Simulation summary

| formula | symmetry | method | result |
|---|---|---|---|
| LaSc3 | Imm2 | r2SCAN | ρλ along the worst axis 27.6 ×10⁻¹⁶ Ω m²; transport spin polarization 17 % |
| MgRh3S6O24 | R3 | r2SCAN | ρλ along the worst axis 205 ×10⁻¹⁶ Ω m²; transport spin polarization -100 % |
| Bi4SnLa8Te3 | R-3m | r²SCAN+rVV10 | ρλ along the worst axis 36.5 ×10⁻¹⁶ Ω m² |
| Au2NiMg8 | C2/m | r2SCAN | ρλ along the worst axis 15.7 ×10⁻¹⁶ Ω m² |
| AuBa4 | Cm | r2SCAN | ρλ along the worst axis 71.3 ×10⁻¹⁶ Ω m²; transport spin polarization 44 % |
| Ir2CoLuB2 | Cmmm | r2SCAN | ρλ along the worst axis 38.1 ×10⁻¹⁶ Ω m² |
| Sc2Ir4GaSi3 | P-4m2 | r2SCAN | ρλ along the worst axis 19.3 ×10⁻¹⁶ Ω m² |
| Ru2MnSc | P4/mmm | r2SCAN | ρλ along the worst axis 8.61 ×10⁻¹⁶ Ω m²; transport spin polarization -5 % |
| WCo2Rh | Cmcm | r2SCAN | ρλ along the worst axis 21.2 ×10⁻¹⁶ Ω m² |
| ordered Sr2.5Ca2.5Mg | C2/m | r2SCAN | ρλ along the worst axis 28.5 ×10⁻¹⁶ Ω m² |
| Al15GaCu4La5 | I4mm | r2SCAN | ρλ along the worst axis 92.7 ×10⁻¹⁶ Ω m² |
| Bi3Pd2Ca3 | Cmcm | r²SCAN+rVV10 | ρλ along the worst axis 57.5 ×10⁻¹⁶ Ω m² |
| ZrSi2 | P6222 | r2SCAN | ρλ along the worst axis 17.9 ×10⁻¹⁶ Ω m² |
| Sn2LaSe4 | Cmcm | r²SCAN+rVV10 | ρλ along the worst axis 41.4 ×10⁻¹⁶ Ω m² |
| GdHg3 | P63/mmc | r2SCAN | ρλ along the worst axis 16.9 ×10⁻¹⁶ Ω m² |
| LuEu2S3 | P-3m1 | r2SCAN | ρλ along the worst axis 57.9 ×10⁻¹⁶ Ω m² |
| Zr5Ge2As | I4/mcm | r2SCAN | ρλ along the worst axis 42.2 ×10⁻¹⁶ Ω m² |
| Na3YbTa4O12 | Pm | r2SCAN | ρλ along the worst axis 30.9 ×10⁻¹⁶ Ω m² |
| SnAgSe2 | R-3m | r2SCAN | ρλ along the worst axis 22.6 ×10⁻¹⁶ Ω m² |
| In2PtY5 | Pbam | r2SCAN | ρλ along the worst axis 54.4 ×10⁻¹⁶ Ω m² |
| Ta3RhS6 | P6322 | r2SCAN | ρλ along the worst axis 57.7 ×10⁻¹⁶ Ω m² |
| Ni2YAs2 | P4/nmm | r2SCAN | ρλ along the worst axis 31.7 ×10⁻¹⁶ Ω m² |
| Rh2MgCa8 | C2/m | r2SCAN | ρλ along the worst axis 30.3 ×10⁻¹⁶ Ω m² |
| Cd3Th | P63/mmc | r2SCAN | ρλ along the worst axis 21.7 ×10⁻¹⁶ Ω m² |
| Au3Sc4Y2C3 | C2/c | r2SCAN | ρλ along the worst axis 29.5 ×10⁻¹⁶ Ω m²; transport spin polarization -3 % |
| CuRh3Ca2Sb4 | P-4m2 | r2SCAN | ρλ along the worst axis 27.5 ×10⁻¹⁶ Ω m² |
| Sn6V6Tm | P6/mmm | r2SCAN | ρλ along the worst axis 51.1 ×10⁻¹⁶ Ω m² |
| Ga2Co | Fddd | r2SCAN | ρλ along the worst axis 18.8 ×10⁻¹⁶ Ω m² |
| Ca2Ir4ZnAs3 | P-4m2 | r2SCAN | ρλ along the worst axis 28.9 ×10⁻¹⁶ Ω m² |
| Tb12Os5C15 | P-62m | r2SCAN | ρλ along the worst axis 64.7 ×10⁻¹⁶ Ω m²; transport spin polarization 26 % |
| RuMo4V5 | P4/mmm | r2SCAN | ρλ along the worst axis 12.3 ×10⁻¹⁶ Ω m² |
| Ru5Sc4Y | P4/mmm | r2SCAN | ρλ along the worst axis 9.11 ×10⁻¹⁶ Ω m² |